Computed values

- ScIrH3 in P-3m1: the RPA on a reaction (on r2SCAN's orbitals) mean ΔE_RPA for complete H2 loss -0.17 eV per molecule